| crystal | symmetry | system | theory | remark | result |
|---|---|---|---|---|---|
| R-stacked 2L-MoSe2 halfway along the sliding coordinate connecting the AbA BcB and AbA CaC states | - | biaxially strained by +2%, stacking written from the bottom layer up, anion sites capitalized | HSE06-D3(BJ) on r2SCAN+rVV10 geometries | not checked against measurements; sensitive to the layer spacing, which this method didn't relax | total energy relative to the AbA BcB configuration 31.49 meV per unit cell |
| amorphous TiO2 with 4.1 OH/nm² | - | reaction O-H* + Ru(EtCp)2 → O-Ru(EtCp)* + EtCpH (Ru(EtCp)2 = bis(ethylcyclopentadienyl)ruthenium) at a full inhibitor layer of bis(dimethylamino)dimethylsilane (bound by SiMe2(NMe2)2 + H* → SiC4H12N* + C2H7N; 2.0 per nm²), 1.46 nm² slab cell, gas phase at 10 Pa | transition-state theory on r2SCAN+rVV10 | not checked against measurements; no saddle was found; one patch of a glass that a learned potential made; the products lie above the transition state; with estimated vibrations | log10 of the net rate per site in s⁻¹ at 150 °C, for this reaction in the absence of competing ones -19.0; log10 of the net rate per site in s⁻¹ at 250 °C, for this reaction in the absence of competing ones -14.7; log10 of the net rate per site in s⁻¹ at 350 °C, for this reaction in the absence of competing ones -11.8 |
| AlN(10-10), with one OH on each top Al and one H on each top N, after replacing 2.2 OH per nm² by F | - | 0.93 nm² supercell | r2SCAN+rVV10 | the starting surface has a lower form | mean net atomic charge (Bader) before modification, surface Al that gains 1 added F neighbors 2.52 e; average Bader charge on surface Al atoms with 1 added F, after surface modification 2.53 e; average backbond length to N before the modification for surface Al bound to 1 of the added F (intact backbonds only) 1.893 Å; average backbond length to N after the modification for surface Al bound to 1 of the added F (intact backbonds only) 1.886 Å |
| orthorhombic TiSi2 | Fddd, orthorhombic | ruthenium diffusion by exchange with a vacancy, Ti sublattice, paired with V_Ti, lattice parameters a < b < c, rich limits at the elemental references or the onset of spontaneous vacancy formation, other compounds not considered | optB86b-vdW on r2SCAN geometries | the same calculation in r2SCAN missed its lab check; an upper bound; diffusion in real samples may be far faster | Ea for diffusion, equilibrium cv, Ti-rich 7.70 eV; Ea for diffusion, equilibrium cv, Si-rich 6.05 eV |